First-principles data

crystal	space group	method	result
Mn₂WSe₄	P1	HSE06 hybrid DFT	theoretical smallest direct gap 0.12 eV
C₁₆H₁₆ClN₃O₄	P1̄	HSE06 hybrid DFT	theoretical smallest direct gap 4.38 eV; theoretical band-gap energy (incl. SOC) 4.35 eV
RbKCo₂Br₈	P1	HSE06 hybrid DFT	theoretical smallest direct gap 2.16 eV
aluminum monosulfide	Imm2	HSE06 hybrid DFT	theoretical smallest direct gap 3.03 eV; theoretical band-gap energy (incl. SOC) 2.22 eV
SrPtF₆	R3̄	HSE06 hybrid DFT	theoretical smallest direct gap 5.00 eV; theoretical band-gap energy (incl. SOC) 4.72 eV; theoretical smallest direct gap including spin–orbit coupling (SOC) 4.79 eV
C₂₈H₄₀N₄O₄	P1̄	r2SCAN+rVV10	theoretical smallest direct gap 2.03 eV
KNaFeCl₄	P2₁	HSE06 hybrid DFT	theoretical smallest direct gap 3.76 eV
In₂NpSbO₈	Cmmm	HSE06 hybrid DFT	theoretical smallest direct gap 3.25 eV